crystal; functional; shortest adsorbate-to-substrate C–Ir bond distance [Å]; max. C-C bond length (adsorbate) [Å]; length of the C–H bond in the adsorbed state [Å]
adsorbed CH2CC on Ir(211); rev-vdW-DF2; 2.04; 1.45; 1.09